Relaxed structures from a DFT study of Mg on Hf's site near the interface of amorphous HfO2 on amorphous SiO2

They can include metastable forms and reference structures, such as a clean host or a free molecule. Learned potentials proposed many of the starting structures, and made any amorphous part.

A periodic cell (Hf39MgO150Si35), relaxed in r2SCAN:
225
Lattice="11 0 0 0 11 0 0 0 24.3671" pbc="T T T"
O 6.982 3.385 0.112
Hf 7.986 7.229 0.132
Si 8.1 2.199 0.222
O 1.327 3.183 0.477
O 0.703 8.933 0.485
O 3.919 2.3 0.592
Hf 4.182 7.444 0.874
O 7.362 1.019 1.129
O 9.411 2.705 1.077
Hf 10.645 4.596 1.123
O 6.066 7.936 1.256
O 8.782 5.664 1.377
Hf 6.9 9.847 1.424
O 8.668 8.552 1.478
Hf 0.325 10.677 1.514
O 2.367 0.227 1.565
Hf 2.451 2.296 2.098
O 3.191 8.783 2.136
O 0.69 5.88 2.22
O 3.411 6.361 2.413
O 9.536 10.848 2.449
O 4.385 3.222 2.725
O 5.324 10.911 2.676
O 0.427 1.538 2.795
Hf 5.885 1.936 2.879
O 7.527 3.041 2.973
O 0.444 9.208 2.953
Hf 9.344 1.824 3.073
O 9.923 4.126 3.201
Hf 8.022 5.032 3.215
Hf 1.748 7.583 3.178
Hf 9.415 8.772 3.326
O 7.378 9.456 3.344
O 1.748 3.656 3.381
Hf 3.408 10.313 3.431
O 6.059 5.487 3.566
Hf 4.082 5.052 3.765
O 2.802 1.196 3.92
O 8.306 6.877 4.221
O 8.057 0.758 4.321
Hf 0.429 5.078 4.28
O 10.854 7.198 4.254
O 2.588 8.745 4.637
O 2.217 6.029 4.663
O 5.616 1.584 4.806
Hf 6.467 10.361 4.893
Hf 1.228 2.025 4.953
O 10.052 2.288 5.067
O 4.472 10.229 5.136
O 9.325 9.266 5.3
O 3.886 3.844 5.395
O 7.748 4.528 5.379
O 6.091 8.347 5.432
O 4.563 6.309 5.511
Hf 6.635 6.418 5.512
O 0.342 0.207 5.573
O 1.242 3.884 5.788
O 10.213 5.373 5.942
Hf 9.197 0.376 6
Hf 9.817 7.369 6.056
Hf 4.092 8.393 6.141
Hf 4.455 2.163 6.385
Hf 9.158 3.64 6.503
O 2.422 1.636 6.621
Hf 2.732 5.143 6.619
O 7.301 10.685 6.673
O 8.052 6.861 6.99
O 8.378 1.88 7.088
O 0.414 8.067 7.081
Hf 0.836 10.1 7.126
O 3.141 7.009 7.422
O 2.762 9.699 7.385
O 4.9 0.519 7.534
O 5.9 2.872 7.629
O 9.831 10.411 7.699
O 5.066 8.735 7.909
O 0.013 3.054 7.979
O 3.4 3.672 7.974
O 1.228 5.524 8.01
O 5.783 5.769 8.149
Hf 6.791 0.997 8.234
O 8.833 4.311 8.362
Hf 1.814 2.229 8.527
O 0.923 0.426 8.649
Hf 1.646 7.446 8.764
Hf 7.769 6.037 8.872
Hf 4.022 10.323 8.973
Hf 10.8 4.643 9.218
Hf 5.108 4.02 9.262
O 9.749 6.481 9.31
Hf 4.904 7.353 9.349
O 3.341 1.267 9.505
O 8.434 1.121 9.617
O 0.392 8.936 9.576
O 6.111 10.441 9.585
O 3.167 8.466 9.672
Hf 10.122 10.774 9.687
O 6.947 7.586 9.809
O 3.784 5.773 9.931
O 5.962 2.19 10.079
O 6.926 4.597 10.158
O 1.376 3.541 10.264
O 1.062 6.284 10.474
Hf 7.957 2.875 10.611
O 9.06 9.274 10.645
O 9.818 3.689 10.856
Hf 10.39 7.663 10.91
O 3.987 3.636 11.031
Hf 7.06 9.346 10.987
O 10.848 0.923 11.067
O 5.128 8.323 11.296
O 3.892 10.572 11.26
Hf 4.193 1.664 11.397
Hf 2.569 5.067 11.428
Hf 0.256 2.62 11.875
O 8.987 6.644 11.97
Si 4.181 9.295 12.207
O 7.323 10.889 12.16
O 2.351 1.876 12.324
O 7.839 2.426 12.477
O 0.353 7.921 12.588
O 5.413 1.553 12.931
O 1.001 4.349 12.96
O 3.456 5.915 12.975
O 7.261 8.225 13.013
O 2.928 8.683 13.018
Si 6.978 1.17 13.068
Si 8.398 7.082 13.381
O 5.203 9.745 13.418
O 0.288 1.887 13.745
Si 1.821 1.42 13.821
O 1.969 10.851 13.997
Si 0.058 7.629 14.137
O 9.613 4.162 14.234
O 7.704 5.902 14.238
Si 6.142 8.669 14.165
Si 4.291 6.043 14.341
Si 0.209 4.572 14.406
O 5.331 7.305 14.398
O 9.46 7.843 14.352
Si 2.314 9.346 14.378
O 7.435 0.886 14.593
O 5.036 4.613 14.571
O 0.4 6.15 14.65
O 2.746 2.183 14.884
O 0.991 8.645 14.965
Si 8.387 4.742 15.15
O 7 9.368 15.348
O 3.41 9.318 15.567
O 7.184 3.797 15.729
O 3.42 6.29 15.705
O 0.66 3.874 15.792
Si 7.611 10.842 15.79
Si 5.566 3.917 15.943
O 4.889 2.474 16.269
Si 3.338 2.02 16.376
O 9.155 5.35 16.436
O 9.14 10.882 16.354
O 3.038 0.529 16.892
O 0.233 1.451 16.883
Si 3.312 9.959 17.046
O 6.73 0.316 17.053
Si 0.831 2.968 17.113
O 5.042 4.853 17.183
Si 4.152 6.221 17.157
O 2.436 2.938 17.368
O 5.242 7.395 17.4
Si 9.948 0.678 17.522
O 4.684 9.866 17.816
O 2.293 9.086 17.947
Si 8.894 5.727 17.975
O 7.572 6.591 18.063
Si 6.104 10.415 18.217
O 9.075 1.846 18.27
O 3.031 6.483 18.297
O 0.088 3.517 18.456
O 10.134 6.589 18.52
Si 6.407 7.558 18.513
O 6.975 9.078 18.512
O 10.353 10.644 18.712
O 8.652 4.392 18.853
Si 2.545 7.877 19.008
Si 9.632 3.14 19.091
O 5.915 0.316 19.524
O 1.175 7.611 19.755
Si 10.636 7.235 19.903
O 5.909 7.13 19.996
O 3.613 8.341 20.147
Si 9.814 10.204 20.181
O 9.832 8.595 20.28
O 8.313 10.723 20.436
Si 6.943 0.508 20.732
O 9.659 2.86 20.702
O 7.181 2.085 20.892
Si 4.706 7.515 21.012
O 10.47 6.141 21.092
O 10.708 10.894 21.343
O 3.991 6.188 21.588
Si 8.381 2.795 21.701
O 6.251 10.933 22.06
O 7.854 4.247 22.173
O 5.331 8.441 22.199
O 1.126 1.861 22.416
O 2.598 4.088 22.605
O 5.201 4.105 22.645
Si 0.493 0.367 22.655
Si 10.674 6.518 22.658
O 0.979 7.514 22.655
Si 3.899 5.074 22.767
O 1.734 10.257 22.831
Si 6.045 9.656 23
O 8.616 1.907 23.063
O 9.374 7.294 23.171
Si 6.652 4.441 23.265
Si 2.006 2.815 23.378
Si 1.563 8.723 23.533
O 10.864 5.249 23.652
O 7.409 9.18 23.736
O 3.229 1.705 23.78
O 6.652 5.947 23.779
O 3.127 8.544 23.889
O 10.763 0.378 24.08
O 3.835 5.813 24.182
Mg 3.356 10.687 24.234
O 5.233 10.188 24.318

A periodic cell (Hf39MgO150Si35, charge -1, net moment 1 μB), relaxed in r2SCAN:
225
Lattice="11 0 0 0 11 0 0 0 24.3671" pbc="T T T"
O 5.151 10.121 0.005
O 6.995 3.657 0.062
Hf 8.019 7.373 0.135
Mg 3.354 10.967 0.149
Si 7.994 2.376 0.198
O 0.774 8.632 0.433
O 1.138 3.333 0.557
Hf 4.327 7.645 0.891
O 7.08 1.235 0.981
O 9.288 2.849 1.091
Hf 10.609 4.665 1.143
Hf 10.862 10.264 1.175
O 1.582 0.265 1.257
O 6.279 8.012 1.274
O 9.041 8.724 1.391
O 8.705 5.848 1.48
Hf 7.269 10.061 1.498
O 3.993 0.868 1.933
O 9.185 0.171 2.016
Hf 2.267 2.042 1.966
O 3.205 9.014 2.091
O 0.645 5.903 2.309
O 3.488 6.583 2.444
O 4.199 3.377 2.578
Hf 5.635 1.918 2.708
O 0.256 1.724 2.928
O 0.257 9.113 2.923
O 5.819 10.739 2.918
O 7.378 3.04 2.988
Hf 9.183 1.925 3.091
Hf 7.929 5.014 3.195
Hf 1.773 7.674 3.17
O 9.818 4.164 3.254
O 7.611 9.179 3.333
O 1.459 3.423 3.389
Hf 9.418 8.319 3.405
Hf 3.671 10.429 3.432
Hf 4.08 5.093 3.682
O 6.031 5.55 3.665
O 2.517 0.988 3.929
O 8.143 0.631 4.346
Hf 0.375 5.064 4.34
O 8.392 6.689 4.338
O 10.956 7.137 4.443
O 2.242 5.928 4.564
O 2.658 8.715 4.635
O 5.41 1.654 4.657
Hf 6.635 10.122 4.831
Hf 1.142 1.992 5.004
O 9.989 2.307 5.161
O 4.636 10.16 5.174
O 3.901 3.86 5.343
O 9.346 9.127 5.312
O 6.154 8.193 5.44
O 7.654 4.437 5.476
O 0.288 0.173 5.631
O 4.51 6.28 5.601
Hf 6.577 6.247 5.697
O 1.286 3.896 5.801
Hf 9.202 0.337 6.044
O 10.188 5.311 6.05
Hf 4.121 8.367 6.133
Hf 9.848 7.326 6.215
Hf 4.473 2.179 6.336
O 2.445 1.63 6.622
Hf 9.098 3.608 6.563
Hf 2.78 5.149 6.58
O 7.304 10.643 6.681
O 8.066 6.82 7.077
O 8.391 1.821 7.156
O 0.472 8.045 7.16
Hf 0.854 10.08 7.161
O 2.79 9.704 7.381
O 4.902 0.535 7.54
O 3.171 7.01 7.47
O 5.932 2.866 7.6
O 9.835 10.313 7.737
O 5.097 8.735 7.91
O 0.032 3.037 7.995
O 3.432 3.679 7.952
O 1.268 5.506 8.035
O 5.846 5.755 8.083
Hf 6.789 0.955 8.223
Hf 1.847 2.227 8.501
O 8.821 4.236 8.478
O 0.915 0.433 8.653
Hf 1.684 7.414 8.8
Hf 7.805 6.018 8.946
Hf 4.037 10.319 8.955
Hf 5.129 3.991 9.235
Hf 10.84 4.619 9.223
O 9.797 6.477 9.287
Hf 4.919 7.351 9.337
O 3.342 1.255 9.506
O 8.45 1.09 9.646
O 0.433 8.93 9.628
O 6.12 10.428 9.6
O 3.201 8.466 9.687
Hf 10.131 10.761 9.708
O 6.954 7.572 9.83
O 3.816 5.765 9.928
O 5.979 2.18 10.055
O 6.896 4.601 10.191
O 1.404 3.528 10.272
O 1.088 6.265 10.511
Hf 7.992 2.88 10.571
O 9.071 9.25 10.657
O 9.851 3.684 10.888
Hf 10.422 7.655 10.917
O 4.007 3.62 11.012
Hf 7.071 9.34 10.998
O 10.87 0.897 11.1
O 5.143 8.308 11.304
O 3.904 10.563 11.266
Hf 4.209 1.65 11.382
Hf 2.605 5.05 11.433
Hf 0.286 2.603 11.879
O 9.001 6.627 11.957
Si 4.193 9.283 12.206
O 7.349 10.865 12.193
O 2.383 1.865 12.334
O 7.861 2.411 12.442
O 0.365 7.928 12.601
O 5.431 1.553 12.909
O 1.039 4.337 12.968
O 3.493 5.899 12.986
O 7.279 8.208 13.015
O 2.943 8.674 13.029
Si 6.994 1.173 13.057
Si 8.416 7.063 13.372
O 5.216 9.733 13.418
Si 1.855 1.414 13.833
O 0.326 1.891 13.763
O 1.988 10.843 14.013
Si 0.076 7.622 14.148
O 7.725 5.876 14.22
Si 6.164 8.666 14.166
O 9.649 4.153 14.256
Si 0.247 4.563 14.412
Si 4.322 6.034 14.356
O 5.36 7.3 14.416
O 9.474 7.817 14.353
Si 2.336 9.338 14.392
O 7.395 0.919 14.605
O 5.072 4.605 14.587
O 0.432 6.143 14.648
O 2.795 2.166 14.891
O 1.01 8.637 14.978
Si 8.418 4.743 15.158
O 7.024 9.385 15.335
O 3.438 9.309 15.575
O 7.222 3.795 15.746
O 3.451 6.277 15.721
O 0.71 3.88 15.801
Si 7.637 10.859 15.777
Si 5.603 3.909 15.958
O 9.195 10.931 16.244
O 4.94 2.457 16.276
Si 3.388 2.005 16.383
O 9.168 5.388 16.433
O 3.087 0.517 16.907
O 0.293 1.447 16.863
O 6.836 0.282 17.11
Si 0.885 2.961 17.114
Si 3.372 9.947 17.06
O 5.069 4.837 17.196
Si 4.181 6.21 17.176
O 2.49 2.931 17.368
O 5.269 7.384 17.42
Si 9.983 0.678 17.459
O 4.763 9.87 17.795
Si 8.907 5.721 17.985
O 2.358 9.078 17.964
O 7.548 6.515 18.117
O 9.134 1.843 18.237
O 3.072 6.471 18.323
Si 6.184 10.37 18.256
O 0.148 3.501 18.461
O 10.124 6.613 18.521
Si 6.411 7.514 18.567
O 7.025 9.016 18.551
O 10.315 10.585 18.604
O 8.704 4.364 18.829
Si 2.583 7.868 19.034
Si 9.687 3.121 19.083
O 6.002 0.225 19.588
O 1.193 7.572 19.719
Si 10.647 7.247 19.907
O 5.874 7.095 20.035
Si 9.907 10.236 20.142
O 3.63 8.365 20.176
O 9.889 8.63 20.275
O 8.434 10.77 20.541
O 9.694 2.857 20.692
Si 7.019 0.505 20.794
O 7.216 2.097 20.837
O 10.423 6.171 21.1
Si 4.72 7.568 21.085
O 10.993 10.963 21.096
Si 8.382 2.851 21.657
O 3.946 6.305 21.723
O 7.845 4.324 22.025
O 6.3 0.029 22.149
O 5.445 8.533 22.175
O 1.008 7.556 22.505
Si 0.539 0.322 22.579
O 1.112 1.864 22.602
O 5.215 4.23 22.608
Si 10.652 6.641 22.648
O 2.589 4.186 22.787
Si 3.909 5.167 22.895
O 1.792 10.251 22.885
O 8.564 2.044 23.068
Si 6.688 4.62 23.137
O 9.397 7.5 23.13
Si 6.049 9.743 23.084
Si 1.987 2.878 23.547
O 6.793 6.152 23.548
Si 1.666 8.671 23.469
O 10.463 0.019 23.72
O 10.774 5.411 23.709
O 3.2 8.409 23.801
O 7.465 9.359 23.813
O 3.11 1.996 24.292
O 4.059 5.882 24.324

A periodic cell (Hf39MgO150Si35, charge -1, net moment 1 μB), relaxed in r2SCAN:
225
Lattice="11 0 0 0 11 0 0 0 24.3671" pbc="T T T"
O 5.14 10.071 0.035
Mg 3.444 0.068 0.138
O 6.98 3.653 0.055
Hf 7.985 7.334 0.146
O 0.368 9.15 0.108
Si 7.958 2.356 0.197
O 1.142 3.324 0.57
O 6.995 1.234 0.936
Hf 4.263 7.716 0.91
O 9.277 2.79 1.074
O 1.737 0.351 1.152
Hf 10.596 4.645 1.155
O 6.219 7.98 1.272
O 8.94 8.641 1.418
O 8.69 5.795 1.473
Hf 7.247 10.021 1.498
Hf 10.941 10.614 1.489
O 4.051 0.897 1.914
O 9.02 0.147 1.959
Hf 2.344 2.129 1.977
O 3.183 9.018 2.209
O 0.653 5.892 2.279
O 4.237 3.382 2.539
O 3.49 6.591 2.465
Hf 5.677 1.919 2.696
O 0.29 9.075 2.792
O 0.141 1.341 2.885
O 5.838 10.732 2.932
O 7.385 3.033 2.977
Hf 9.214 1.891 3.098
O 9.837 4.12 3.225
Hf 7.932 4.983 3.215
Hf 1.817 7.668 3.287
O 1.529 3.449 3.375
Hf 9.398 8.275 3.369
O 7.589 9.137 3.354
Hf 3.726 10.476 3.438
Hf 4.072 5.069 3.686
O 6.03 5.521 3.682
O 2.539 1.008 3.88
Hf 0.432 5.01 4.294
O 8.407 6.676 4.326
O 8.162 0.606 4.352
O 10.975 7.133 4.403
O 5.398 1.633 4.648
O 2.254 5.946 4.602
O 2.606 8.74 4.748
Hf 6.657 10.1 4.849
Hf 1.148 1.991 4.934
O 10.014 2.307 5.14
O 4.656 10.135 5.179
O 3.926 3.861 5.348
O 9.382 9.115 5.275
O 7.684 4.426 5.467
O 6.176 8.174 5.477
O 0.31 0.166 5.611
O 4.511 6.283 5.604
Hf 6.576 6.225 5.713
O 1.301 3.868 5.807
Hf 9.231 0.327 6.039
O 10.221 5.297 6.004
Hf 9.875 7.306 6.181
Hf 4.138 8.356 6.162
Hf 4.481 2.168 6.333
O 2.451 1.616 6.583
Hf 9.138 3.606 6.556
Hf 2.783 5.137 6.586
O 7.335 10.625 6.693
O 8.415 1.816 7.139
O 8.101 6.8 7.065
Hf 0.883 10.062 7.121
O 0.488 8.027 7.152
O 2.808 9.688 7.412
O 4.917 0.527 7.54
O 3.203 6.99 7.503
O 5.946 2.857 7.593
O 9.866 10.286 7.717
O 3.441 3.663 7.948
O 5.114 8.735 7.926
O 0.036 3.03 8
O 1.272 5.504 8.034
O 5.866 5.75 8.06
Hf 6.81 0.949 8.212
Hf 1.851 2.212 8.464
O 8.839 4.236 8.467
O 0.93 0.417 8.62
Hf 1.694 7.414 8.805
Hf 7.82 6.013 8.934
Hf 4.052 10.316 8.966
Hf 5.143 3.979 9.227
Hf 10.854 4.613 9.228
O 9.806 6.465 9.305
Hf 4.926 7.34 9.34
O 3.343 1.253 9.498
O 8.466 1.082 9.635
O 0.442 8.92 9.638
O 6.14 10.429 9.602
O 3.214 8.455 9.705
Hf 10.157 10.744 9.687
O 6.963 7.563 9.828
O 3.836 5.749 9.931
O 5.988 2.173 10.05
O 6.909 4.592 10.175
O 1.415 3.523 10.269
O 1.104 6.26 10.511
Hf 8.001 2.869 10.562
O 9.084 9.248 10.653
O 9.857 3.675 10.887
Hf 10.424 7.647 10.92
O 4.019 3.614 11.009
Hf 7.085 9.335 10.992
O 10.894 0.889 11.075
O 5.158 8.305 11.305
O 3.912 10.559 11.257
Hf 4.21 1.648 11.372
Hf 2.615 5.041 11.428
Hf 0.296 2.594 11.864
O 8.994 6.629 11.966
Si 4.195 9.277 12.195
O 7.349 10.854 12.201
O 2.389 1.867 12.332
O 7.864 2.401 12.432
O 0.367 7.903 12.606
O 5.43 1.55 12.901
O 1.03 4.33 12.971
O 3.497 5.892 12.988
O 7.276 8.211 13.027
O 2.934 8.671 13.004
Si 6.991 1.17 13.051
Si 8.409 7.064 13.38
O 5.204 9.731 13.418
Si 1.852 1.414 13.826
O 0.322 1.887 13.752
O 1.98 10.842 13.998
O 7.718 5.879 14.232
Si 0.072 7.607 14.152
Si 6.155 8.672 14.168
O 9.638 4.151 14.273
Si 0.24 4.552 14.415
Si 4.322 6.033 14.359
O 5.354 7.303 14.426
O 9.472 7.812 14.361
Si 2.322 9.334 14.365
O 7.377 0.933 14.607
O 5.076 4.608 14.6
O 0.429 6.132 14.662
O 2.785 2.17 14.889
O 1.004 8.635 14.969
Si 8.415 4.754 15.175
O 7.005 9.399 15.342
O 3.424 9.305 15.547
O 3.443 6.274 15.721
O 7.221 3.812 15.78
O 0.696 3.867 15.809
Si 7.619 10.873 15.778
Si 5.598 3.912 15.973
O 9.178 10.945 16.239
O 4.931 2.459 16.281
Si 3.377 2.008 16.38
O 9.176 5.414 16.44
O 3.069 0.518 16.893
O 0.28 1.441 16.886
Si 3.352 9.947 17.025
O 6.831 0.304 17.12
Si 0.873 2.957 17.125
O 5.047 4.832 17.212
Si 4.159 6.203 17.181
O 2.479 2.927 17.374
O 5.244 7.375 17.445
Si 9.951 0.692 17.461
O 4.757 9.858 17.727
O 2.338 9.085 17.937
Si 8.911 5.758 17.988
O 7.545 6.543 18.108
O 9.106 1.87 18.226
Si 6.149 10.382 18.239
O 3.033 6.473 18.314
O 0.138 3.5 18.475
O 10.114 6.668 18.538
O 6.999 9.036 18.545
Si 6.402 7.529 18.567
O 10.247 10.593 18.614
O 8.709 4.403 18.834
Si 2.572 7.884 19.013
Si 9.664 3.14 19.082
O 5.897 0.225 19.573
O 1.197 7.621 19.749
Si 10.651 7.283 19.927
O 5.898 7.122 20.054
O 3.646 8.388 20.127
Si 9.808 10.263 20.144
O 9.907 8.667 20.334
O 8.301 10.709 20.503
O 9.63 2.861 20.687
Si 6.915 0.482 20.786
O 7.15 2.066 20.845
O 10.776 0.123 21.118
O 10.454 6.185 21.102
Si 4.698 7.568 21.057
O 3.895 6.299 21.64
Si 8.319 2.832 21.651
O 7.761 4.298 22.007
O 6.207 10.987 22.142
O 5.327 8.498 22.232
Si 0.511 0.421 22.517
O 1.084 1.943 22.589
O 1 7.537 22.617
O 1.727 10.31 22.6
O 5.134 4.25 22.657
Si 10.636 6.608 22.668
O 2.517 4.259 22.774
Si 3.843 5.224 22.867
O 8.535 2.021 23.058
Si 6.63 4.613 23.144
O 9.359 7.436 23.132
Si 6.015 9.7 23.093
Si 1.538 8.853 23.372
Si 1.99 2.93 23.548
O 6.734 6.142 23.543
O 10.762 5.364 23.701
O 10.527 0.112 23.802
O 7.438 9.315 23.785
O 2.973 8.647 24.008
O 3.171 2.089 24.237
O 3.946 6.037 24.246

A periodic cell (Hf39MgO150Si35, charge -2), relaxed in r2SCAN:
225
Lattice="11 0 0 0 11 0 0 0 24.3671" pbc="T T T"
O 6.99 3.668 0.037
Mg 3.409 0.125 0.087
Si 7.973 2.374 0.183
Hf 7.967 7.357 0.151
O 0.737 8.823 0.498
O 1.126 3.356 0.554
O 7.025 1.251 0.942
Hf 4.272 7.637 0.905
O 9.282 2.821 1.064
Hf 10.595 4.679 1.148
O 1.747 0.336 1.219
O 6.221 7.997 1.252
O 8.971 8.652 1.413
Hf 10.963 10.499 1.356
O 8.671 5.802 1.456
Hf 7.277 10.06 1.492
O 4.048 0.924 1.904
O 9.058 0.125 1.958
Hf 2.318 2.138 1.981
O 3.188 8.999 2.142
O 0.639 5.922 2.293
O 3.439 6.571 2.461
O 4.25 3.388 2.555
Hf 5.68 1.93 2.699
O 0.177 1.426 2.897
O 5.826 10.749 2.904
O 7.393 3.037 2.969
O 0.232 9.161 2.968
Hf 9.245 1.875 3.054
O 9.837 4.147 3.219
Hf 7.924 4.98 3.188
Hf 1.748 7.702 3.217
O 7.577 9.163 3.347
O 1.568 3.501 3.38
Hf 9.396 8.319 3.387
Hf 3.697 10.473 3.372
O 6.011 5.529 3.644
Hf 4.039 5.072 3.677
O 2.564 1.031 3.899
O 8.16 0.611 4.335
Hf 0.422 5.024 4.301
O 8.365 6.685 4.325
O 10.929 7.122 4.411
O 2.228 5.967 4.622
O 5.439 1.635 4.662
O 2.597 8.726 4.695
Hf 6.626 10.137 4.823
Hf 1.131 2 4.906
O 9.99 2.317 5.139
O 4.617 10.148 5.132
O 9.342 9.116 5.318
O 3.916 3.865 5.357
O 7.647 4.427 5.455
O 6.15 8.207 5.451
O 0.29 0.18 5.602
O 4.51 6.291 5.588
Hf 6.573 6.259 5.639
O 1.283 3.865 5.815
Hf 9.211 0.336 6.024
O 10.198 5.29 6.019
Hf 4.11 8.365 6.12
Hf 9.845 7.303 6.184
Hf 4.467 2.16 6.313
Hf 9.097 3.609 6.527
O 2.439 1.612 6.58
Hf 2.766 5.14 6.573
O 7.309 10.638 6.679
O 8.395 1.817 7.139
O 8.061 6.787 7.057
Hf 0.863 10.065 7.098
O 0.464 8.029 7.153
O 2.79 9.685 7.385
O 4.898 0.52 7.529
O 3.183 6.994 7.485
O 5.922 2.848 7.597
O 9.854 10.301 7.715
O 5.091 8.73 7.908
O 0.028 3.012 8.018
O 3.42 3.664 7.957
O 1.255 5.503 8.036
O 5.821 5.736 8.103
Hf 6.794 0.944 8.2
Hf 1.845 2.204 8.448
O 8.823 4.225 8.459
O 0.934 0.396 8.618
Hf 1.679 7.411 8.792
Hf 7.792 5.994 8.922
Hf 4.028 10.311 8.945
Hf 5.12 3.976 9.221
Hf 10.835 4.604 9.218
O 9.776 6.456 9.306
Hf 4.909 7.338 9.32
O 3.334 1.249 9.502
O 8.449 1.067 9.631
O 0.425 8.911 9.641
O 6.119 10.419 9.591
O 3.195 8.46 9.693
Hf 10.152 10.731 9.677
O 6.947 7.553 9.822
O 3.801 5.759 9.933
O 5.973 2.163 10.056
O 6.901 4.574 10.18
O 1.406 3.526 10.274
O 1.081 6.261 10.511
Hf 7.992 2.855 10.554
O 9.068 9.236 10.643
O 9.847 3.666 10.885
Hf 10.412 7.636 10.915
O 4.01 3.613 11.014
Hf 7.069 9.327 10.972
O 10.882 0.884 11.068
O 5.145 8.3 11.304
O 3.904 10.557 11.263
Hf 4.218 1.644 11.365
Hf 2.598 5.039 11.416
Hf 0.292 2.587 11.853
O 9.003 6.615 11.988
Si 4.191 9.276 12.197
O 7.335 10.838 12.193
O 2.388 1.857 12.329
O 7.864 2.384 12.428
O 0.356 7.93 12.602
O 5.43 1.54 12.911
Si 6.992 1.154 13.048
O 1.015 4.325 12.965
O 3.477 5.885 12.987
O 7.272 8.202 13.022
O 2.938 8.667 13.02
Si 8.411 7.067 13.391
O 5.201 9.726 13.424
O 0.319 1.876 13.745
Si 1.85 1.408 13.82
O 1.985 10.838 14.016
Si 0.069 7.62 14.145
Si 6.153 8.661 14.163
O 9.628 4.145 14.271
O 7.719 5.89 14.255
Si 0.228 4.555 14.402
Si 4.309 6.028 14.35
O 5.346 7.295 14.415
O 9.47 7.83 14.367
Si 2.333 9.331 14.382
O 7.408 0.906 14.599
O 5.066 4.605 14.593
O 0.41 6.136 14.644
O 2.78 2.166 14.886
O 1.013 8.625 14.977
Si 8.411 4.748 15.179
O 7.009 9.378 15.34
O 3.433 9.304 15.57
O 3.436 6.272 15.716
O 7.211 3.804 15.77
O 0.698 3.875 15.793
Si 7.624 10.851 15.78
Si 5.591 3.912 15.966
O 4.923 2.461 16.281
O 9.173 10.911 16.285
Si 3.37 2.005 16.377
O 9.175 5.386 16.451
O 3.071 0.516 16.898
O 0.269 1.449 16.863
O 6.802 0.288 17.098
Si 0.865 2.962 17.108
Si 3.353 9.945 17.05
O 5.049 4.839 17.203
Si 4.163 6.212 17.172
O 2.47 2.927 17.366
O 5.25 7.387 17.414
Si 9.965 0.687 17.48
O 4.738 9.868 17.797
O 2.333 9.079 17.95
Si 8.901 5.74 17.997
O 7.535 6.529 18.095
O 9.105 1.866 18.224
O 3.05 6.475 18.314
Si 6.159 10.377 18.251
O 0.127 3.508 18.453
O 10.107 6.639 18.545
O 7.006 9.024 18.539
Si 6.395 7.521 18.558
O 10.326 10.638 18.656
O 8.691 4.386 18.842
Si 2.571 7.875 19.027
Si 9.665 3.135 19.081
O 5.971 0.231 19.581
O 1.19 7.583 19.731
Si 10.642 7.271 19.93
O 5.866 7.099 20.026
O 3.632 8.377 20.148
Si 9.892 10.268 20.187
O 9.892 8.66 20.287
O 8.396 10.772 20.53
O 9.673 2.859 20.685
Si 6.989 0.515 20.789
O 7.194 2.107 20.807
O 10.43 6.199 21.122
Si 4.711 7.584 21.076
O 10.924 10.998 21.188
Si 8.353 2.857 21.644
O 3.934 6.329 21.716
O 7.812 4.329 21.997
O 6.275 0.047 22.145
O 5.425 8.558 22.152
Si 0.536 0.383 22.646
O 1.138 1.914 22.591
O 5.181 4.232 22.588
O 0.923 7.663 22.568
Si 10.612 6.689 22.676
O 2.544 4.253 22.755
Si 3.89 5.189 22.888
O 1.798 10.312 22.889
O 8.53 2.041 23.044
Si 6.657 4.625 23.118
O 9.313 7.497 23.112
Si 6.024 9.756 23.082
Si 1.986 2.941 23.543
O 6.743 6.156 23.517
Si 1.617 8.761 23.536
O 10.762 5.455 23.722
O 3.138 8.388 23.826
O 7.431 9.363 23.81
O 10.519 0.161 23.851
O 3.165 2.128 24.272
O 4.039 5.873 24.328
O 5.102 10.14 24.341
